PBEsol on HSE06 geometries gives Hg on Mg's site in MgO (Fm-3m) (charge +1, spin 1/2, about D4h symmetry, nucleus: Mg with 6 O at 2.06 to 2.14 Å, 3.03 Å from the atom with the most spin, mean of 4 alike) a quadrupole coupling eQVzz/h of ²⁵Mg of 1.73 MHz and a net spin on the atom (in its Voronoi cell) of -0.002 electrons.
DD-PBE0 on HSE06 geometries predicts that Mg on Al's site next to S on N's site in wurtzite AlN (P63mc) (charge +1, spin 1/2, about Cs symmetry, nucleus: Mg with 4 N at 1.97 to 2.41 Å and 1 S at 2.35 Å, part of the defect, 2.12 Å from the atom with the most spin) has a quadrupole coupling eQVzz/h of ²⁵Mg of -19.2 MHz and a net spin on the atom (in its Voronoi cell) of 0.028 electrons.
PBEsol on HSE06 geometries predicts that Mg on Ga's site next to Mg on Ga's site in wurtzite GaN (P63mc) (charge -1, spin 1/2, about Cs symmetry, nucleus: Mg with 4 N at 2.01 to 2.10 Å, part of the defect, 2.1 Å from the atom with the most spin) has a quadrupole coupling eQVzz/h of ²⁵Mg of 7.49 MHz and a net spin on the atom (in its Voronoi cell) of 0.010 electrons.
PBEsol on HSE06 geometries predicts that the (Mg_Hf + Sc_Hf) complex in orthorhombic HfO₂ (#29) (charge 0, spin 1/2, about C1 symmetry, nucleus: Mg with 7 O at 1.98 to 2.43 Å, part of the defect, 2.43 Å from the atom with the most spin) (remark: a lower, rearranged state exists; the electron may be partly the host's own) has a quadrupole coupling eQVzz/h of ²⁵Mg of 8.48 MHz and a net spin on the atom (in its Voronoi cell) of -0.001 electrons.